Computed values

## CdC<sub>6</sub>O<sub>4</sub>Cl<sub>2</sub>·3H<sub>2</sub>O (C2/c, No. 15)
r²SCAN+rVV10 shifted to the HSE06 gap results
calculated onset above band gap: 0.15 eV
onset of direct absorption at 10 per μm: 3.04 eV
direct absorption at 589 nm: 0.00 per μm
efficiency of an ideal solar cell 0.5 μm thick by direct absorption: 11.8 %

## scandium silver germanide (ScAgGe) (P-62m, No. 189)
DFT (r2SCAN) results
absorption of a small sphere in water (400 to 700 nm): 12 μm²/μm³
absorption of a small sphere in water (700 to 1350 nm): 4.1 μm²/μm³

## zinc iron vanadium oxide (ZnFeVO<sub>4</sub>) (C2/m, No. 12)
hybrid DFT (HSE06) results
calculated band gap: 1.77 eV

## Sr2Ga2Al3 (C2/m)
DFT (r2SCAN) results
permittivity at 633 nm (ε1): 3.8
permittivity at 633 nm (ε2): 22

## barium palladium antimonide (BaPdSb<sub>3</sub>) (Cmcm, No. 63)
r²SCAN+rVV10 results
absorption of a small sphere in water (400 to 700 nm): 17 μm²/μm³
absorption of a small sphere in water (700 to 1350 nm): 4.4 μm²/μm³

## beta-Ca<sub>2</sub>(SO<sub>4</sub>)<sub>2</sub>·H<sub>2</sub>O
DFT (r2SCAN) results
electron effective mass: 0.64 electron masses

## Y8SiP3Se4 (R-3m)
DFT (r2SCAN) results
colour CIELAB (L*): 57
colour CIELAB (a*): 4
colour CIELAB (b*): -4
colour CIELAB (C*): 6

## intermetallic MoNi<sub>2</sub>Pt (Pnma, No. 62)
DFT (r2SCAN) results
absorption of a small sphere in water (400 to 700 nm): 6.9 μm²/μm³
absorption of a small sphere in water (700 to 1350 nm): 2.6 μm²/μm³

## Mn<sub>3</sub>F<sub>8</sub>·12H<sub>2</sub>O (P-1, No. 2)
r²SCAN+U+rVV10 results
mean Bader charge (Mn): 1.89 e
mean Bader charge (O): -1.28 e
mean Bader charge (H): 0.65 e
mean Bader charge (F): -0.73 e

## C2H8MnN10 (P21)
r²SCAN+rVV10 results
elastic constant (C46): 2.2 GPa

## Hf3Ir2CuAl3 (P-62m)
DFT (r2SCAN) results
states at the Fermi level: 0.22 per eV per atom

## K3PrAc2Se6 (C2/m)
r²SCAN+rVV10 results
nearest neighbours (Pr–Se): 3.01 Å
nearest neighbours (Ac–Se): 3.10 Å
nearest neighbours (K–Se): 3.31 Å

## Hf2ZrPd (P4/mmm)
DFT (r2SCAN) results
mean Bader basin volume (Hf): 19.5 Å³
mean Bader basin volume (Zr): 19.3 Å³
mean Bader basin volume (Pd): 22.4 Å³

## vanadium carbide (V<sub>3</sub>C) (Cmcm, No. 63)
DFT (r2SCAN) results
plasma frequency: 3.96 eV
rms Fermi velocity: 3.80 ×10⁵ m/s
resistivity times mean free path: 12.3 ×10⁻¹⁶ Ω m²
lowest plasma frequency: 3.84 eV
highest plasma frequency: 4.12 eV
resistivity times mean free path along best axis: 10.8 ×10⁻¹⁶ Ω m²

## gallium aluminum germanide (GaAlGe) (F-43m, No. 216)
DFT (r2SCAN) results
mean Bader basin volume (Ga): 21.9 Å³
mean Bader basin volume (Al): 10.5 Å³
mean Bader basin volume (Ge): 27.0 Å³

## Sc4IrAg (F-43m)
DFT (r2SCAN) results
unscreened plasma energy of free electrons: 1.27 eV
lowest plasmon: 11.88 eV
sunlight absorbed by an opaque piece: 44 %
daylight through a 10 nm film: 19 %
mean interband ε2 from 800 to 2500 nm: 32